DFT results

Calculations on CuAu₆Al₂ (#69) with r²SCAN yield a D_calc of 14.85 g/cm^3, an energy above the convex hull of competing phases of 1 meV per atom, an energy of cohesion of 3.75 eV atom⁻¹ and a DOS at the Fermi level of 0.27 per eV per atom.
With RPBE, we obtain for the (201) facet of Cu₄TeSe₅ (#59) a ΔE_H (RPBE) of -0.02 eV, a ΔE_S (RPBE) of 0.24 eV and a RPBE adsorption energy difference E_ads(H) − E_ads(S) of -0.26 eV.
With PBEsol, we obtain for the (010) facet of LaCeNiCu₂ (#63) a surface energy per unit area of 0.97 J/m².
Calculations on Sr3Bi4O9 (P21/m) with r2SCAN+rVV10 yield an average volume per atom of 18.2 Å3/atom.
Calculations on ZnFe₇O₁₂ (#2) (element: O, face: (1 0 0)) with r2SCAN+U yield a formation energy of a surface O vacancy of 0.90 eV.
Calculations on CoPt₂Al₂ (#139) with PBEsol yield a net spin moment of 0.00 μ_B/atom.
With r²SCAN, we obtain for InAl₃P₄ (#31) a shear modulus of elasticity of 46 GPa and an E of 116 GPa.
With r2SCAN+rVV10, we obtain for Cu₂CdSiSe₂S₂ (#31) a shear modulus of elasticity of 27 GPa and an E of 72 GPa.
With r2SCAN+U, we obtain for monoclinic double perovskite Sr₂CoWO₆ a D_calc of 6.83 g/cm^3 and an energy above the convex hull of competing phases of -39 meV per atom.
With the study of a defect (r2SCAN, against HSE06's band edges, with one trapped carrier's self-interaction removed), we obtain for Al on Si's site in Zn12Sn5Si7N24 (P1) a formation energy of the defect with the Fermi level at mid-gap, under growth conditions that favour it of 0.18 eV.
Calculations on Cs₂Sb₂As₄Te (#2) with r2SCAN+rVV10 yield a ΔH_f of -0.35 eV atom⁻¹.
With r²SCAN, we obtain for ZrRu3Al2 (Cmmm) a ΔH_f of -0.72 eV atom⁻¹.